When Sc$_{4}$O$_{5}$F$_{2}$ (space group I4cm, No. 108) is calculated with HSE06 hybrid DFT, the theoretical electronic band gap is 6.16 eV.